Relaxed structures from a DFT study of these cases, among others:
- the reaction O(surface) + H2S(g) → S(surface) + H2O(g) on initially bare α-quartz SiO2(0001), closed by siloxane bridges, after replacing 0.7 O per nm² by S
- the reaction O(surface) + 1/2 S2(g) → S(surface) + 1/2 O2(g) on initially bare α-quartz SiO2(0001), closed by siloxane bridges, after replacing 0.7 O per nm² by S
- the reaction O(surface) + H2S(g) → S(surface) + H2O(g) on initially bare α-quartz SiO2(0001), closed by siloxane bridges, after replacing 1.4 O per nm² by S
- the reaction O(surface) + 1/2 S2(g) → S(surface) + 1/2 O2(g) on initially bare α-quartz SiO2(0001), closed by siloxane bridges, after replacing 1.4 O per nm² by S
- the reaction O(surface) + H2S(g) → S(surface) + H2O(g) on initially bare α-quartz SiO2(0001), closed by siloxane bridges, after replacing 2.8 O per nm² by S
- the reaction O(surface) + 1/2 S2(g) → S(surface) + 1/2 O2(g) on initially bare α-quartz SiO2(0001), closed by siloxane bridges, after replacing 2.8 O per nm² by S
- the reaction O(surface) + H2S(g) → S(surface) + H2O(g) on initially bare α-quartz SiO2(0001), closed by siloxane bridges, after replacing 3.5 O per nm² by S
- the reaction O(surface) + 1/2 S2(g) → S(surface) + 1/2 O2(g) on initially bare α-quartz SiO2(0001), closed by siloxane bridges, after replacing 3.5 O per nm² by S

They can include metastable forms and reference structures, such as a clean host or a free molecule. Learned potentials proposed many of the starting structures, and made any amorphous part.

The surface at one coverage (H14O76SSi35), relaxed in r2SCAN+rVV10 with the first 56 atoms held:
126
Lattice="12.8783 0 0 -6.4392 11.153 0 0 0 27" pbc="T T F"
O 4.898 0.035 2
H 0.004 0.703 2.009
O 0.299 1.628 2
H 8.283 2.296 2.009
O 8.578 3.221 2
H 3.683 3.89 2.009
O 3.978 4.815 2
H -0.916 5.483 2.009
O -0.621 6.408 2
H 7.363 7.076 2.009
O 7.658 8.001 2
H 2.764 8.669 2.009
O 3.058 9.595 2
H -1.836 10.263 2.009
H 6.634 0.006 2.192
H 2.035 1.599 2.192
H 10.314 3.192 2.192
H 5.714 4.786 2.192
H 1.115 6.379 2.192
H -3.484 7.972 2.192
H 4.794 9.565 2.192
O 7.541 0.274 2.441
O 2.942 1.867 2.441
O -1.658 3.46 2.441
O 6.621 5.053 2.441
O 2.022 6.647 2.441
O -2.578 8.24 2.441
O 5.701 9.833 2.441
Si 4.106 0.968 3.098
Si -0.493 2.562 3.098
Si 7.786 4.155 3.098
Si 3.187 5.748 3.098
Si -1.413 7.341 3.098
Si 6.866 8.935 3.098
Si 2.267 10.528 3.098
O 9.677 0.513 3.697
O 5.077 2.107 3.697
O 0.478 3.7 3.697
O 8.757 5.293 3.697
O 4.157 6.887 3.697
O -0.442 8.48 3.697
O -5.042 10.073 3.697
O -0.869 1.538 4.291
O 7.41 3.131 4.291
O 2.81 4.724 4.291
O -1.789 6.317 4.291
O 6.49 7.911 4.291
O 1.891 9.504 4.291
O -2.709 11.097 4.291
Si 10.744 0.739 4.89
Si 6.144 2.333 4.89
Si 1.545 3.926 4.89
Si -3.054 5.519 4.89
Si 5.225 7.113 4.89
Si 0.625 8.706 4.89
Si -3.974 10.299 4.89
O 1 7.238 5.427
O -3.549 8.844 5.425
O 6.549 0.881 5.454
O 1.94 2.471 5.46
O 10.233 4.069 5.452
O 5.624 5.673 5.497
O 4.703 10.447 5.472
O 10.143 1.577 6.126
O 5.572 3.183 6.144
O 0.949 4.752 6.132
O -3.64 6.355 6.134
O 4.619 7.954 6.121
O 0.043 9.538 6.137
O -4.573 11.123 6.133
Si 1.853 1.471 6.717
Si 10.144 3.075 6.711
Si 0.912 6.258 6.695
Si -3.629 7.865 6.694
Si 4.615 9.443 6.726
Si 0.035 11.041 6.715
Si 5.54 4.675 6.761
O -0.406 6.339 7.639
O 2.152 6.654 7.65
O 7.937 8.007 7.633
O 5.164 0.008 7.662
O 7.724 0.229 7.68
O 0.544 1.566 7.671
O 3.099 1.811 7.686
O 8.83 3.195 7.656
O -1.487 3.41 7.682
O 4.235 4.785 7.721
O -2.38 8.228 7.655
O 3.31 9.535 7.687
O 5.86 9.783 7.699
O 6.748 5.048 7.769
Si 7.855 0.312 9.295
Si 0.501 1.406 9.296
Si 3.227 1.875 9.301
Si 8.806 3.02 9.279
Si -1.358 3.491 9.297
Si 4.092 4.606 9.341
Si -0.453 6.203 9.266
Si 2.24 6.673 9.266
Si 7.938 7.825 9.254
Si -2.254 8.308 9.271
Si 3.26 9.358 9.309
Si 6 9.836 9.313
Si -1.302 10.996 9.286
Si 6.996 5.139 9.371
O 8.128 6.264 9.613
O 8.895 1.466 9.681
O 4.241 3.046 9.705
O -0.344 4.661 9.7
O 3.282 7.803 9.714
O -1.196 9.439 9.678
O -5.872 11.012 9.718
O 2.649 5.191 9.753
O -1.794 6.869 9.824
O 6.584 8.436 9.846
O 3.78 0.47 9.853
O 6.403 0.612 9.923
O -0.837 2.077 9.858
O 1.778 2.148 9.94
O 7.476 3.681 9.863
O 10.071 3.776 9.928
O 0.798 6.999 9.895
O -3.701 8.636 9.891
O 1.932 10.054 9.867
O 4.549 10.068 9.967
S 5.387 5.698 10.548

The surface at one coverage (H14O75S2Si35), relaxed in r2SCAN+rVV10 with the first 56 atoms held:
126
Lattice="12.8783 0 0 -6.4392 11.153 0 0 0 27" pbc="T T F"
O 4.898 0.035 2
H 0.004 0.703 2.009
O 0.299 1.628 2
H 8.283 2.296 2.009
O 8.578 3.221 2
H 3.683 3.89 2.009
O 3.978 4.815 2
H -0.916 5.483 2.009
O -0.621 6.408 2
H 7.363 7.076 2.009
O 7.658 8.001 2
H 2.764 8.669 2.009
O 3.058 9.595 2
H -1.836 10.263 2.009
H 6.634 0.006 2.192
H 2.035 1.599 2.192
H 10.314 3.192 2.192
H 5.714 4.786 2.192
H 1.115 6.379 2.192
H -3.484 7.972 2.192
H 4.794 9.565 2.192
O 7.541 0.274 2.441
O 2.942 1.867 2.441
O -1.658 3.46 2.441
O 6.621 5.053 2.441
O 2.022 6.647 2.441
O -2.578 8.24 2.441
O 5.701 9.833 2.441
Si 4.106 0.968 3.098
Si -0.493 2.562 3.098
Si 7.786 4.155 3.098
Si 3.187 5.748 3.098
Si -1.413 7.341 3.098
Si 6.866 8.935 3.098
Si 2.267 10.528 3.098
O 9.677 0.513 3.697
O 5.077 2.107 3.697
O 0.478 3.7 3.697
O 8.757 5.293 3.697
O 4.157 6.887 3.697
O -0.442 8.48 3.697
O -5.042 10.073 3.697
O -0.869 1.538 4.291
O 7.41 3.131 4.291
O 2.81 4.724 4.291
O -1.789 6.317 4.291
O 6.49 7.911 4.291
O 1.891 9.504 4.291
O -2.709 11.097 4.291
Si 10.744 0.739 4.89
Si 6.144 2.333 4.89
Si 1.545 3.926 4.89
Si -3.054 5.519 4.89
Si 5.225 7.113 4.89
Si 0.625 8.706 4.89
Si -3.974 10.299 4.89
O 6.524 0.866 5.426
O 1.967 2.468 5.427
O 0.993 7.234 5.431
O -3.541 8.846 5.422
O 10.229 4.076 5.47
O 5.629 5.674 5.495
O 4.701 10.459 5.514
O 10.128 1.584 6.113
O 5.579 3.18 6.147
O 0.944 4.74 6.134
O -3.651 6.358 6.126
O 4.637 7.968 6.132
O 0.039 9.529 6.137
O -4.567 11.125 6.134
Si 1.882 1.483 6.692
Si 10.137 3.071 6.72
Si 0.904 6.248 6.695
Si -3.626 7.865 6.689
Si 0.006 11.037 6.693
Si 5.551 4.675 6.757
Si 4.614 9.45 6.769
O 7.691 0.268 7.643
O 0.571 1.619 7.634
O -0.411 6.315 7.644
O 2.146 6.636 7.649
O 7.938 8.02 7.624
O -1.31 11.132 7.635
O 3.133 1.831 7.654
O 8.832 3.175 7.679
O -1.493 3.391 7.695
O 4.246 4.802 7.713
O -2.373 8.206 7.652
O 3.317 9.546 7.741
O 6.765 5.029 7.763
O 5.825 9.803 7.779
Si 7.957 7.816 9.242
Si 7.783 0.296 9.26
Si 0.574 1.427 9.254
Si 3.26 1.901 9.27
Si 8.801 2.977 9.299
Si -1.349 3.446 9.309
Si 4.121 4.61 9.333
Si -0.458 6.173 9.271
Si 2.236 6.641 9.264
Si -2.244 8.291 9.267
Si -1.343 10.985 9.262
Si 7.018 5.13 9.363
Si 3.166 9.349 9.357
Si 6.09 9.881 9.377
O 8.155 6.253 9.587
O -5.674 11.023 9.615
O 8.838 1.419 9.693
O 4.301 3.047 9.675
O -0.358 4.635 9.713
O 3.262 7.783 9.714
O -1.206 9.437 9.674
O 3.745 0.472 9.824
O -0.776 2.044 9.847
O 2.668 5.166 9.751
O -1.79 6.855 9.829
O 1.739 9.971 9.767
O 6.342 0.64 9.885
O 1.817 2.224 9.897
O 7.489 3.679 9.88
O 0.797 6.957 9.903
O 6.622 8.438 9.857
O -3.686 8.623 9.888
O 10.084 3.687 9.964
S 5.409 5.718 10.531
S 4.485 10.397 10.581

The surface at one coverage (H14O73S4Si35), relaxed in r2SCAN+rVV10 with the first 56 atoms held:
126
Lattice="12.8783 0 0 -6.4392 11.153 0 0 0 27" pbc="T T F"
O 4.898 0.035 2
H 0.004 0.703 2.009
O 0.299 1.628 2
H 8.283 2.296 2.009
O 8.578 3.221 2
H 3.683 3.89 2.009
O 3.978 4.815 2
H -0.916 5.483 2.009
O -0.621 6.408 2
H 7.363 7.076 2.009
O 7.658 8.001 2
H 2.764 8.669 2.009
O 3.058 9.595 2
H -1.836 10.263 2.009
H 6.634 0.006 2.192
H 2.035 1.599 2.192
H 10.314 3.192 2.192
H 5.714 4.786 2.192
H 1.115 6.379 2.192
H -3.484 7.972 2.192
H 4.794 9.565 2.192
O 7.541 0.274 2.441
O 2.942 1.867 2.441
O -1.658 3.46 2.441
O 6.621 5.053 2.441
O 2.022 6.647 2.441
O -2.578 8.24 2.441
O 5.701 9.833 2.441
Si 4.106 0.968 3.098
Si -0.493 2.562 3.098
Si 7.786 4.155 3.098
Si 3.187 5.748 3.098
Si -1.413 7.341 3.098
Si 6.866 8.935 3.098
Si 2.267 10.528 3.098
O 9.677 0.513 3.697
O 5.077 2.107 3.697
O 0.478 3.7 3.697
O 8.757 5.293 3.697
O 4.157 6.887 3.697
O -0.442 8.48 3.697
O -5.042 10.073 3.697
O -0.869 1.538 4.291
O 7.41 3.131 4.291
O 2.81 4.724 4.291
O -1.789 6.317 4.291
O 6.49 7.911 4.291
O 1.891 9.504 4.291
O -2.709 11.097 4.291
Si 10.744 0.739 4.89
Si 6.144 2.333 4.89
Si 1.545 3.926 4.89
Si -3.054 5.519 4.89
Si 5.225 7.113 4.89
Si 0.625 8.706 4.89
Si -3.974 10.299 4.89
O 10.231 4.064 5.418
O 5.733 5.665 5.376
O -3.596 8.813 5.357
O 1.964 2.514 5.534
O 6.612 0.966 5.591
O 1.205 7.347 5.604
O 4.594 10.443 5.558
O 5.32 3.193 6
O 0.77 4.836 5.993
O 10.12 1.596 6.112
O 9.21 6.334 6.136
O 4.735 7.962 6.135
O -0.031 9.588 6.072
O 1.994 0.01 6.184
Si 5.151 4.703 6.533
Si -3.679 7.863 6.639
Si 10.104 3.096 6.689
Si 1.41 6.151 6.691
Si 1.927 1.514 6.8
Si 4.548 9.406 6.805
Si 0.011 11.035 6.778
S 3.338 5.426 7.366
O -2.394 8.245 7.538
O 8.768 3.264 7.609
O 7.883 8.047 7.568
O 5.106 0.043 7.679
O 0.578 1.547 7.705
O -1.527 3.457 7.652
O 7.672 0.073 7.832
O 3.101 2 7.827
O 6.086 4.837 7.833
O 5.687 9.915 7.819
S 2.867 8.805 7.966
O 0.685 6.501 8.11
Si -2.235 8.205 9.146
Si 8.719 3.099 9.238
Si 7.826 7.724 9.167
Si 0.435 1.419 9.326
Si -1.406 3.526 9.265
Si 6.603 5.009 9.334
Si -1.402 11.034 9.305
Si 7.805 0.326 9.437
O 7.736 6.146 9.402
Si 5.932 9.866 9.419
Si 3.15 2.042 9.457
Si -0.08 6.163 9.508
O -1.57 6.781 9.457
O 8.821 1.548 9.655
O -0.252 4.569 9.659
O -1.362 9.456 9.66
O -0.954 2.067 9.795
O 7.327 3.65 9.807
O -3.692 8.273 9.84
O 6.545 8.436 9.822
O -5.912 11.032 9.787
O 3.73 0.598 9.897
O 10.009 3.857 9.869
O 6.31 0.617 9.974
O 1.657 2.199 10.032
O 2.745 5.609 10.05
Si 3.172 9.299 10.01
O 4.027 3.227 10.11
O 4.552 10.107 10.208
O 5.412 5.376 10.343
O 1.914 10.247 10.33
Si 3.976 4.734 10.691
O 3.222 8.045 11.026
Si 2.481 6.629 11.311
S 0.44 7.021 11.39
S 3.492 5.34 12.692

The surface at one coverage (H14O73S4Si35), relaxed in r2SCAN+rVV10 with the first 56 atoms held:
126
Lattice="12.8783 0 0 -6.4392 11.153 0 0 0 27" pbc="T T F"
O 4.898 0.035 2
H 0.004 0.703 2.009
O 0.299 1.628 2
H 8.283 2.296 2.009
O 8.578 3.221 2
H 3.683 3.89 2.009
O 3.978 4.815 2
H -0.916 5.483 2.009
O -0.621 6.408 2
H 7.363 7.076 2.009
O 7.658 8.001 2
H 2.764 8.669 2.009
O 3.058 9.595 2
H -1.836 10.263 2.009
H 6.634 0.006 2.192
H 2.035 1.599 2.192
H 10.314 3.192 2.192
H 5.714 4.786 2.192
H 1.115 6.379 2.192
H -3.484 7.972 2.192
H 4.794 9.565 2.192
O 7.541 0.274 2.441
O 2.942 1.867 2.441
O -1.658 3.46 2.441
O 6.621 5.053 2.441
O 2.022 6.647 2.441
O -2.578 8.24 2.441
O 5.701 9.833 2.441
Si 4.106 0.968 3.098
Si -0.493 2.562 3.098
Si 7.786 4.155 3.098
Si 3.187 5.748 3.098
Si -1.413 7.341 3.098
Si 6.866 8.935 3.098
Si 2.267 10.528 3.098
O 9.677 0.513 3.697
O 5.077 2.107 3.697
O 0.478 3.7 3.697
O 8.757 5.293 3.697
O 4.157 6.887 3.697
O -0.442 8.48 3.697
O -5.042 10.073 3.697
O -0.869 1.538 4.291
O 7.41 3.131 4.291
O 2.81 4.724 4.291
O -1.789 6.317 4.291
O 6.49 7.911 4.291
O 1.891 9.504 4.291
O -2.709 11.097 4.291
Si 10.744 0.739 4.89
Si 6.144 2.333 4.89
Si 1.545 3.926 4.89
Si -3.054 5.519 4.89
Si 5.225 7.113 4.89
Si 0.625 8.706 4.89
Si -3.974 10.299 4.89
O 10.274 4.081 5.437
O -3.529 8.837 5.372
O 1.935 2.494 5.533
O 5.713 5.738 5.533
O 6.486 0.971 5.643
O 1.347 7.377 5.601
O 4.69 10.488 5.576
O 5.273 3.334 5.909
O 0.895 4.857 6.031
O -0.093 9.55 6.043
O 10.075 1.59 6.082
O 9.178 6.335 6.108
O 4.589 7.987 6.082
O 2.013 0.015 6.195
Si 4.838 4.796 6.533
O 3.328 5.531 6.648
Si 1.77 6.117 6.581
Si -3.586 7.852 6.628
Si 10.109 3.077 6.677
Si 1.99 1.518 6.827
Si 4.609 9.423 6.787
Si -0.078 10.977 6.772
O -2.253 8.076 7.508
O 8.765 3.263 7.561
O 8.029 8.093 7.597
O 7.639 0.022 7.732
O -1.529 3.33 7.67
O -1.39 10.993 7.727
O 0.736 1.524 7.845
O 3.329 9.39 7.797
O 5.877 9.7 7.753
S 3.564 2.447 7.978
O 5.405 4.929 8.037
O 1.216 6.438 8.074
O 7.602 5.958 9.063
Si 7.934 7.52 9.115
Si -2.065 7.934 9.11
Si 8.582 3.036 9.166
Si 7.796 0.215 9.333
Si -1.255 3.469 9.258
Si 6.406 4.911 9.279
Si 0.297 6 9.335
O -1.16 6.647 9.336
Si 0.522 1.315 9.448
O 0.051 4.408 9.422
Si 3.276 9.237 9.422
Si 6.07 9.691 9.366
Si -1.417 10.806 9.35
O 7.061 3.449 9.476
O 8.755 1.481 9.582
O -1.335 9.238 9.702
O -0.879 1.998 9.831
O -3.507 7.742 9.819
O -5.868 10.906 9.804
O 3.219 7.709 9.895
O 6.755 8.317 9.861
O 3.686 0.271 10.007
O 6.321 0.396 9.971
Si 3.257 1.847 10.001
O 2.005 10.043 9.978
O 3.133 5.077 10.064
O 4.625 9.866 10.051
O 1.691 1.99 10.335
S 9.944 4.187 10.3
O 5.678 5.263 10.675
O 1.018 6.535 10.686
Si 2.622 6.489 10.749
Si 4.253 4.724 11.216
S 4.407 2.66 11.587
S 3.511 6.124 12.645

The surface at one coverage (H14O73S4Si35), relaxed in r2SCAN+rVV10 with the first 56 atoms held:
126
Lattice="12.8783 0 0 -6.4392 11.153 0 0 0 27" pbc="T T F"
O 4.898 0.035 2
H 0.004 0.703 2.009
O 0.299 1.628 2
H 8.283 2.296 2.009
O 8.578 3.221 2
H 3.683 3.89 2.009
O 3.978 4.815 2
H -0.916 5.483 2.009
O -0.621 6.408 2
H 7.363 7.076 2.009
O 7.658 8.001 2
H 2.764 8.669 2.009
O 3.058 9.595 2
H -1.836 10.263 2.009
H 6.634 0.006 2.192
H 2.035 1.599 2.192
H 10.314 3.192 2.192
H 5.714 4.786 2.192
H 1.115 6.379 2.192
H -3.484 7.972 2.192
H 4.794 9.565 2.192
O 7.541 0.274 2.441
O 2.942 1.867 2.441
O -1.658 3.46 2.441
O 6.621 5.053 2.441
O 2.022 6.647 2.441
O -2.578 8.24 2.441
O 5.701 9.833 2.441
Si 4.106 0.968 3.098
Si -0.493 2.562 3.098
Si 7.786 4.155 3.098
Si 3.187 5.748 3.098
Si -1.413 7.341 3.098
Si 6.866 8.935 3.098
Si 2.267 10.528 3.098
O 9.677 0.513 3.697
O 5.077 2.107 3.697
O 0.478 3.7 3.697
O 8.757 5.293 3.697
O 4.157 6.887 3.697
O -0.442 8.48 3.697
O -5.042 10.073 3.697
O -0.869 1.538 4.291
O 7.41 3.131 4.291
O 2.81 4.724 4.291
O -1.789 6.317 4.291
O 6.49 7.911 4.291
O 1.891 9.504 4.291
O -2.709 11.097 4.291
Si 10.744 0.739 4.89
Si 6.144 2.333 4.89
Si 1.545 3.926 4.89
Si -3.054 5.519 4.89
Si 5.225 7.113 4.89
Si 0.625 8.706 4.89
Si -3.974 10.299 4.89
O -3.545 8.853 5.446
O 10.256 4.083 5.454
O 5.784 5.728 5.481
O 6.488 0.947 5.601
O 1.951 2.526 5.582
O 1.208 7.356 5.584
O 4.673 10.489 5.579
O 5.343 3.28 5.948
O 0.783 4.834 5.991
O 10.052 1.59 6.069
O 9.175 6.337 6.106
O 4.628 8.003 6.07
O -0.079 9.553 6.053
O 2.005 0.036 6.182
Si 5.142 4.744 6.594
Si 10.104 3.067 6.685
Si 1.412 6.162 6.661
Si -3.619 7.835 6.682
Si 4.584 9.426 6.789
Si -0.066 10.987 6.762
Si 2.005 1.52 6.856
S 3.36 5.684 7.361
O 8.784 3.244 7.621
O -1.494 3.284 7.645
O -2.307 8.024 7.611
O 7.968 8.017 7.635
O 7.653 0.079 7.711
O -1.374 10.999 7.725
O 3.285 9.344 7.774
O 5.825 9.744 7.774
O 0.761 1.5 7.889
S 3.592 2.4 8.03
O 5.967 4.79 7.974
O 0.637 6.502 8.05
Si 8.761 2.994 9.24
Si 7.904 7.61 9.211
Si -2.15 8.029 9.228
Si 7.808 0.228 9.316
Si -1.346 3.385 9.254
Si 6.642 4.912 9.422
O 7.806 6.02 9.378
Si 3.19 9.184 9.399
Si 5.972 9.695 9.39
Si -1.383 10.837 9.352
Si 0.519 1.28 9.485
Si 0.003 6.034 9.475
O 8.841 1.422 9.609
O -0.181 4.44 9.579
O -1.46 6.658 9.671
O -1.243 9.269 9.698
O 7.371 3.531 9.819
O 6.339 0.476 9.946
O -0.887 1.957 9.852
O 10.071 3.72 9.87
O 3.097 7.659 9.876
O -3.612 8.124 9.909
O 6.608 8.292 9.86
O 1.914 9.997 9.932
O -5.93 10.873 9.856
Si 3.26 1.813 10.044
O 3.715 0.243 10.056
O 4.515 9.842 10.053
O 2.986 5.004 10.161
O 1.692 1.938 10.378
O 5.595 5.265 10.586
O 0.91 6.547 10.712
Si 2.514 6.458 10.773
Si 4.208 4.721 11.214
S 4.414 2.665 11.614
S 3.506 6.166 12.635

The surface at one coverage (H14O72S5Si35), relaxed in r2SCAN+rVV10 with the first 56 atoms held:
126
Lattice="12.8783 0 0 -6.4392 11.153 0 0 0 27" pbc="T T F"
O 4.898 0.035 2
H 0.004 0.703 2.009
O 0.299 1.628 2
H 8.283 2.296 2.009
O 8.578 3.221 2
H 3.683 3.89 2.009
O 3.978 4.815 2
H -0.916 5.483 2.009
O -0.621 6.408 2
H 7.363 7.076 2.009
O 7.658 8.001 2
H 2.764 8.669 2.009
O 3.058 9.595 2
H -1.836 10.263 2.009
H 6.634 0.006 2.192
H 2.035 1.599 2.192
H 10.314 3.192 2.192
H 5.714 4.786 2.192
H 1.115 6.379 2.192
H -3.484 7.972 2.192
H 4.794 9.565 2.192
O 7.541 0.274 2.441
O 2.942 1.867 2.441
O -1.658 3.46 2.441
O 6.621 5.053 2.441
O 2.022 6.647 2.441
O -2.578 8.24 2.441
O 5.701 9.833 2.441
Si 4.106 0.968 3.098
Si -0.493 2.562 3.098
Si 7.786 4.155 3.098
Si 3.187 5.748 3.098
Si -1.413 7.341 3.098
Si 6.866 8.935 3.098
Si 2.267 10.528 3.098
O 9.677 0.513 3.697
O 5.077 2.107 3.697
O 0.478 3.7 3.697
O 8.757 5.293 3.697
O 4.157 6.887 3.697
O -0.442 8.48 3.697
O -5.042 10.073 3.697
O -0.869 1.538 4.291
O 7.41 3.131 4.291
O 2.81 4.724 4.291
O -1.789 6.317 4.291
O 6.49 7.911 4.291
O 1.891 9.504 4.291
O -2.709 11.097 4.291
Si 10.744 0.739 4.89
Si 6.144 2.333 4.89
Si 1.545 3.926 4.89
Si -3.054 5.519 4.89
Si 5.225 7.113 4.89
Si 0.625 8.706 4.89
Si -3.974 10.299 4.89
O 5.725 5.645 5.303
O 1.314 7.331 5.449
O 10.253 4.091 5.478
O -3.559 8.858 5.473
O 6.565 0.932 5.553
O 1.984 2.539 5.563
O 4.542 10.448 5.596
O 5.321 3.181 6.008
O 0.803 4.859 6.008
O 10.172 1.629 6.126
O 9.156 6.34 6.095
O 4.677 7.95 6.134
O -0.074 9.531 6.066
O 1.985 0.039 6.165
Si 5.18 4.709 6.492
Si 1.523 6.19 6.59
Si 10.137 3.112 6.747
Si -3.672 7.826 6.7
Si -0.018 10.994 6.732
Si 1.951 1.523 6.817
Si 4.567 9.395 6.834
S 3.399 5.474 7.379
O 7.889 7.986 7.625
O 7.704 0.016 7.699
O 0.606 1.564 7.726
O 8.797 3.241 7.665
O 6.206 4.916 7.7
O -2.39 8.008 7.672
O 5.822 9.845 7.748
O -1.337 11.118 7.67
O -1.54 3.507 7.759
O 3.136 1.979 7.854
O 3.354 9.171 7.919
S 0.792 7.28 8.249
Si 6.58 4.958 9.247
Si 7.807 7.656 9.222
Si 7.823 0.202 9.308
Si 0.477 1.397 9.344
Si 8.618 3.004 9.276
Si -2.264 8.103 9.287
Si -1.392 10.939 9.295
Si -1.308 3.576 9.362
Si 5.972 9.829 9.366
Si 3.198 1.968 9.49
O 7.715 6.075 9.467
O 8.802 1.437 9.61
Si 3.249 9.195 9.563
O 7.138 3.504 9.677
O -0.109 4.625 9.658
O -1.384 9.382 9.695
O -0.879 2.088 9.832
O 6.529 8.395 9.841
O -5.899 11.004 9.781
O 3.75 0.507 9.894
O 6.359 0.487 9.919
Si -0.082 6.224 9.861
O -1.607 6.763 9.878
O -3.739 8.229 9.925
O 1.93 10.006 9.98
O 1.71 2.142 10.067
O 2.633 5.3 10.125
O 5.322 5.345 10.143
O 4.539 10.042 10.059
O 4.11 3.083 10.217
O 3.261 7.817 10.399
S 9.906 4.121 10.488
Si 4.004 4.619 10.703
Si 2.587 6.568 11.18
S 0.607 6.928 11.742
S 3.776 5.519 12.635

The surface at one coverage (H14O72S5Si35), relaxed in r2SCAN+rVV10 with the first 56 atoms held:
126
Lattice="12.8783 0 0 -6.4392 11.153 0 0 0 27" pbc="T T F"
O 4.898 0.035 2
H 0.004 0.703 2.009
O 0.299 1.628 2
H 8.283 2.296 2.009
O 8.578 3.221 2
H 3.683 3.89 2.009
O 3.978 4.815 2
H -0.916 5.483 2.009
O -0.621 6.408 2
H 7.363 7.076 2.009
O 7.658 8.001 2
H 2.764 8.669 2.009
O 3.058 9.595 2
H -1.836 10.263 2.009
H 6.634 0.006 2.192
H 2.035 1.599 2.192
H 10.314 3.192 2.192
H 5.714 4.786 2.192
H 1.115 6.379 2.192
H -3.484 7.972 2.192
H 4.794 9.565 2.192
O 7.541 0.274 2.441
O 2.942 1.867 2.441
O -1.658 3.46 2.441
O 6.621 5.053 2.441
O 2.022 6.647 2.441
O -2.578 8.24 2.441
O 5.701 9.833 2.441
Si 4.106 0.968 3.098
Si -0.493 2.562 3.098
Si 7.786 4.155 3.098
Si 3.187 5.748 3.098
Si -1.413 7.341 3.098
Si 6.866 8.935 3.098
Si 2.267 10.528 3.098
O 9.677 0.513 3.697
O 5.077 2.107 3.697
O 0.478 3.7 3.697
O 8.757 5.293 3.697
O 4.157 6.887 3.697
O -0.442 8.48 3.697
O -5.042 10.073 3.697
O -0.869 1.538 4.291
O 7.41 3.131 4.291
O 2.81 4.724 4.291
O -1.789 6.317 4.291
O 6.49 7.911 4.291
O 1.891 9.504 4.291
O -2.709 11.097 4.291
Si 10.744 0.739 4.89
Si 6.144 2.333 4.89
Si 1.545 3.926 4.89
Si -3.054 5.519 4.89
Si 5.225 7.113 4.89
Si 0.625 8.706 4.89
Si -3.974 10.299 4.89
O 10.252 4.068 5.408
O 5.736 5.679 5.413
O -3.595 8.817 5.368
O 1.982 2.507 5.498
O 6.622 0.967 5.592
O 1.218 7.351 5.604
O 4.553 10.444 5.576
O 5.351 3.204 6.018
O 0.759 4.834 5.985
O 10.132 1.61 6.113
O 9.213 6.334 6.138
O 4.695 7.968 6.117
O -0.033 9.583 6.07
O 1.964 0.004 6.171
Si 5.158 4.708 6.567
Si -3.673 7.861 6.648
Si 10.124 3.111 6.685
Si 1.409 6.145 6.682
Si 1.927 1.515 6.763
Si 4.562 9.401 6.824
Si 0.033 11.028 6.774
S 3.31 5.379 7.37
O -2.386 8.242 7.546
O 8.785 3.307 7.595
O 7.892 8.036 7.581
O 5.135 0.044 7.678
O 0.585 1.618 7.667
O -1.512 3.477 7.654
O 7.711 0.022 7.817
O 3.131 1.951 7.766
O 5.759 9.928 7.76
O 6.049 4.863 7.899
O 0.687 6.504 8.095
S 2.989 8.717 8.121
Si 8.745 3.123 9.221
Si 7.827 7.748 9.188
Si -2.223 8.215 9.155
Si 0.485 1.477 9.289
Si -1.381 3.546 9.267
Si -1.372 11.04 9.303
Si 7.843 0.335 9.414
Si 3.194 2.043 9.388
Si 6.604 5.017 9.394
Si 6.003 9.946 9.361
Si -0.055 6.181 9.505
O 7.712 6.178 9.451
O -1.545 6.801 9.477
O 8.854 1.563 9.598
O -0.228 4.59 9.671
O -1.346 9.464 9.665
O -5.798 11.082 9.701
O -0.904 2.093 9.795
O 7.361 3.659 9.812
O 6.561 8.509 9.822
O 3.763 0.615 9.887
O 4.101 3.247 9.948
O 10.033 3.87 9.869
O -3.679 8.282 9.851
O 6.348 0.626 9.952
O 1.714 2.264 9.976
O 2.868 5.705 10.092
Si 3.292 9.418 10.116
O 4.634 10.328 10.117
O 1.968 10.302 10.357
O 5.463 5.329 10.48
Si 4.003 4.677 10.689
S 0.515 7.092 11.344
Si 2.503 6.487 11.496
S 3.719 8.183 11.79
S 3.305 4.888 12.698
